Relaxed structures from a DFT study of atomic C adsorbed on Si-terminated NiSi2(111) precovered with 7.8 CO per nm²

They can include metastable forms and reference structures, such as a clean host or a free molecule. Learned potentials proposed many of the starting structures, and made any amorphous part.

A slab (C10Ni36O9Si72), relaxed in rev-vdW-DF2 with the first 54 atoms held:
127
Lattice="11.5344 0 0 -5.7672 9.9891 0 0 0 27.5" pbc="T T F"
Si 0 2.22 6
Si 3.845 2.22 6
Si 7.69 2.22 6
Si -1.922 5.55 6
Si 1.922 5.55 6
Si 5.767 5.55 6
Si -3.845 8.879 6
Si 0 8.879 6
Si 3.845 8.879 6
Ni 1.922 1.11 6.785
Ni 5.767 1.11 6.785
Ni 9.612 1.11 6.785
Ni 0 4.44 6.785
Ni 3.845 4.44 6.785
Ni 7.69 4.44 6.785
Ni -1.922 7.769 6.785
Ni 1.922 7.769 6.785
Ni 5.767 7.769 6.785
Si 0 0 7.57
Si 3.845 0 7.57
Si 7.69 0 7.57
Si -1.922 3.33 7.57
Si 1.922 3.33 7.57
Si 5.767 3.33 7.57
Si -3.845 6.659 7.57
Si 0 6.659 7.57
Si 3.845 6.659 7.57
Si 1.922 1.11 9.139
Si 5.767 1.11 9.139
Si 9.612 1.11 9.139
Si 0 4.44 9.139
Si 3.845 4.44 9.139
Si 7.69 4.44 9.139
Si -1.922 7.769 9.139
Si 1.922 7.769 9.139
Si 5.767 7.769 9.139
Ni 0 0 9.924
Ni 3.845 0 9.924
Ni 7.69 0 9.924
Ni -1.922 3.33 9.924
Ni 1.922 3.33 9.924
Ni 5.767 3.33 9.924
Ni -3.845 6.659 9.924
Ni 0 6.659 9.924
Ni 3.845 6.659 9.924
Si 0 2.22 10.709
Si 3.845 2.22 10.709
Si 7.69 2.22 10.709
Si -1.922 5.55 10.709
Si 1.922 5.55 10.709
Si 5.767 5.55 10.709
Si -3.845 8.879 10.709
Si 0 8.879 10.709
Si 3.845 8.879 10.709
Si 7.699 0.023 12.282
Si -1.877 3.325 12.28
Si 1.959 3.287 12.282
Si 5.845 3.316 12.3
Si 3.878 6.649 12.261
Si -3.828 6.673 12.272
Si 0.024 6.66 12.269
Si -1.88 9.969 12.298
Si 5.769 9.958 12.273
Ni 3.911 2.207 13.02
Ni 1.971 5.532 12.986
Ni 5.812 5.534 13.039
Ni -1.926 5.579 13.017
Ni 0.037 2.155 13.098
Ni 7.782 2.248 13.14
Ni 0.038 8.84 13.122
Ni -3.816 8.892 13.08
Ni 3.812 8.855 13.076
Si 0.011 4.439 13.682
Si 5.835 1.104 13.808
Si 3.889 4.424 13.809
Si 5.777 7.756 13.798
Si 2.001 1.129 13.91
Si 9.655 1.089 13.934
Si 7.737 4.473 13.949
Si 1.931 7.679 13.94
Si -1.904 7.756 13.922
Si 1.978 5.466 15.302
Si 3.97 2.191 15.392
Si -1.873 5.559 15.386
Si 5.76 5.585 15.417
Si -3.892 8.931 15.424
Si 3.682 8.895 15.421
Si 0.025 2.111 15.502
Si 0.059 8.759 15.51
Si 7.957 2.362 15.621
Ni 0.028 4.412 15.878
Ni 5.948 1.095 16.067
Ni 3.879 4.391 16.128
Ni 5.638 7.845 16.09
Ni 7.67 4.595 16.335
Ni -1.987 7.808 16.276
Ni 2.084 1.172 16.372
Ni 1.89 7.529 16.487
Si 4.015 0.031 16.826
Si 7.813 0.056 16.808
Si 5.814 3.3 16.854
Si 3.912 6.559 16.948
Si 7.574 6.798 16.865
Si 5.783 9.944 16.939
Ni 9.763 1.38 17.029
Si 1.945 3.421 17.022
Si 0.434 6.063 17.435
Si -1.121 3.497 17.593
C 0.545 4.271 17.957
C -1.192 7.057 17.961
C 1.361 0.632 18.141
C 8.64 4.282 18.063
C 1.846 8.617 18.118
C 4.514 0.229 18.592
C 5.521 3.328 18.674
C 7.158 7.14 18.651
C 9.512 1.119 18.773
C 4.041 6.321 18.772
O -1.543 7.175 19.101
O 8.234 4.348 19.189
O 1.642 0.704 19.29
O 1.715 8.483 19.289
O 4.73 0.346 19.717
O 5.275 3.291 19.801
O 6.924 7.326 19.761
O 9.389 0.978 19.911
O 4.066 6.22 19.921

A slab (C9Ni36O9Si72), relaxed in rev-vdW-DF2 with the first 54 atoms held:
126
Lattice="11.5344 0 0 -5.7672 9.9891 0 0 0 27.5" pbc="T T F"
Si 0 2.22 6
Si 3.845 2.22 6
Si 7.69 2.22 6
Si -1.922 5.55 6
Si 1.922 5.55 6
Si 5.767 5.55 6
Si -3.845 8.879 6
Si 0 8.879 6
Si 3.845 8.879 6
Ni 1.922 1.11 6.785
Ni 5.767 1.11 6.785
Ni 9.612 1.11 6.785
Ni 0 4.44 6.785
Ni 3.845 4.44 6.785
Ni 7.69 4.44 6.785
Ni -1.922 7.769 6.785
Ni 1.922 7.769 6.785
Ni 5.767 7.769 6.785
Si 0 0 7.57
Si 3.845 0 7.57
Si 7.69 0 7.57
Si -1.922 3.33 7.57
Si 1.922 3.33 7.57
Si 5.767 3.33 7.57
Si -3.845 6.659 7.57
Si 0 6.659 7.57
Si 3.845 6.659 7.57
Si 1.922 1.11 9.139
Si 5.767 1.11 9.139
Si 9.612 1.11 9.139
Si 0 4.44 9.139
Si 3.845 4.44 9.139
Si 7.69 4.44 9.139
Si -1.922 7.769 9.139
Si 1.922 7.769 9.139
Si 5.767 7.769 9.139
Ni 0 0 9.924
Ni 3.845 0 9.924
Ni 7.69 0 9.924
Ni -1.922 3.33 9.924
Ni 1.922 3.33 9.924
Ni 5.767 3.33 9.924
Ni -3.845 6.659 9.924
Ni 0 6.659 9.924
Ni 3.845 6.659 9.924
Si 0 2.22 10.709
Si 3.845 2.22 10.709
Si 7.69 2.22 10.709
Si -1.922 5.55 10.709
Si 1.922 5.55 10.709
Si 5.767 5.55 10.709
Si -3.845 8.879 10.709
Si 0 8.879 10.709
Si 3.845 8.879 10.709
Si 7.69 0.006 12.296
Si -1.863 3.34 12.285
Si 1.967 3.304 12.268
Si 5.813 3.329 12.28
Si 0.021 6.644 12.28
Si 3.857 6.645 12.265
Si -3.813 6.668 12.273
Si -1.901 9.97 12.271
Si 5.771 9.971 12.271
Ni 5.796 5.565 13.048
Ni -3.834 8.884 13.039
Ni 3.822 8.857 13.041
Ni 0.056 2.191 13.061
Ni 3.898 2.197 13.059
Ni 7.758 2.255 13.069
Ni 1.947 5.52 13.054
Ni -1.905 5.572 13.116
Ni -0.006 8.855 13.097
Si 5.829 1.107 13.833
Si 9.662 1.08 13.846
Si 0.034 4.405 13.834
Si 3.889 4.424 13.796
Si 5.764 7.788 13.807
Si 1.987 1.091 13.881
Si 7.695 4.477 13.9
Si 1.918 7.725 13.878
Si -1.939 7.792 13.947
Si 0.151 2.098 15.428
Si 3.903 2.192 15.439
Si 7.825 2.288 15.402
Si -1.822 5.511 15.447
Si 2.032 5.465 15.413
Si 5.779 5.581 15.421
Si 3.747 8.821 15.393
Si -3.878 8.888 15.413
Si 0.072 8.844 15.46
Ni 5.922 1.122 16.12
Ni 0.066 4.332 16.135
Ni 3.937 4.392 16.1
Ni 5.721 7.807 16.095
Ni 9.671 1.068 16.161
Ni 2.059 1.057 16.299
Ni 7.742 4.502 16.319
Ni 1.898 7.667 16.276
Ni -1.943 7.781 16.359
Si 4.002 0.029 16.875
Si 5.819 3.304 16.863
Si 0.083 6.467 16.877
Si 7.613 6.725 16.869
Si -1.727 3.193 16.958
Si 2.02 3.346 16.988
Si 3.903 6.591 16.998
Si 7.792 0.376 17.224
Si 5.4 9.749 17.239
C 1.26 0.56 18.028
C 1.836 8.555 18.036
C 8.591 4.106 18.103
C -1.158 7.214 18.115
C 4.417 0.336 18.659
C 5.544 3.463 18.674
C 7.174 6.968 18.661
C 7.755 1.372 18.902
C 4.584 9.194 18.916
O 1.587 0.634 19.172
O 8.436 4.457 19.228
O 1.612 8.252 19.164
O -1.411 7.314 19.267
O 4.69 0.431 19.773
O 5.422 3.595 19.814
O 6.97 7.19 19.77
O 7.694 1.304 20.055
O 4.649 9.152 20.067
